1. α-cristobalite SiO2(101) with 4.9 single silanols per nm², band of the torsion of CH3 bonded to C (mixed with the skeletal bend at N bonded to two C and Hf; 2 modes per cell) at the reacting site after the step O-H* + Hf(NEt2)4 → O-Hf(NEt2)3* + HNEt2, 1.6 nm² cell: r2SCAN+rVV10 (remark: the product may have lower forms; less sure, as it couples to atoms that were held) contribution of the assigned motion to the band 40 %
2. α-Al2O3(0001) surface without adsorbates, band of the Al-O stretch of O bonded to two Al and Hf (one mode per cell) at the reacting site after the step HfCl4 → HfCl3* + Cl*, lateral cell size 1.4 nm²: r2SCAN+rVV10 (remark: other bonds also changed, which the equation doesn't show; the product may have lower forms; less sure, as it couples to atoms that were held) contribution of the assigned motion to the band 67 %
3. bare Ru(0001) surface, band of the antisymmetric deformation of CH3 bonded to C (mixed with the umbrella of CH3 bonded to C; the 3rd highest in wavenumber of 3 such; one mode per cell) at the reacting site after the step Cu(acac)2 → Cu(acac)* + acac*, lateral cell size 1.0 nm²: r2SCAN+rVV10 (remark: the product may have lower forms) contribution of the assigned motion to the band 58 %
4. hydroxylated (-111)-oriented monoclinic HfO2 surface with 2.3 × 10¹⁴ terminal and 2.3 × 10¹⁴ bridging OH per cm², band of the bend of OH bonded to Hf and Mo (mixed with the Hf-O stretch of OH bonded to Hf and Mo; the lower in wavenumber of 2 such; one mode per cell) at the reacting site after the step O-MoF5* + H2O → O-MoF4(OH)* + HF (earlier: MoF6 binds at O-H and loses F as HF), lateral cell size 1.3 nm²: r2SCAN+rVV10 (remark: other bonds also changed, which the equation doesn't show; the product may have lower forms; less sure, as it couples to atoms that were held) contribution of the assigned motion to the band 31 %
5. Mo(110) bearing 0.5 ML O at threefold hollow sites in a (2×1) arrangement, band of the in-plane vibration of H bonded to three Mo (mixed with the up-and-down vibration of H bonded to three Mo; the higher in wavenumber of 2 such; one mode per cell) at the reacting site after the step H2O → OH* + H* (H2O dissociates at a bond to H), lateral cell size 1.1 nm²: r2SCAN+rVV10 (remark: the product may have lower forms) contribution of the assigned motion to the band 67 %
6. Si(100)-(2×1), with one H on each dimer atom, band of the skeletal bend at N bonded to two C and Hf (mixed with the skeletal bend at Hf bonded to three N and Si; the 3rd highest in wavenumber of 3 such; 2 modes per cell) at the reacting site after the step Si-H* + Hf(NEt2)4 → Si-Hf(NEt2)3* + HNEt2, 1.2 nm² cell: r2SCAN+rVV10 (remark: the product may have lower forms) contribution of the assigned motion to the band 40 %
7. β-Si3N4(0001) with 6.0 NH2 and 6.0 NH per nm², band of the antisymmetric deformation of CH3 bonded to N (mixed with the antisymmetric deformation of CH3 bonded to C; 2 modes per cell) at the reacting site after the step N-Hf(NH2)(NEtMe)2* + NH3 → N-Hf(NH2)2(NEtMe)* + HNEtMe (earlier: Hf(NEtMe)4 binds at N-H and loses NEtMe as HNEtMe, then NH3 replaces the grafted group's NEtMe with NH2, releasing HNEtMe), 1.5 nm² cell: r2SCAN+rVV10 (remark: the product may have lower forms) contribution of the assigned motion to the band 74 %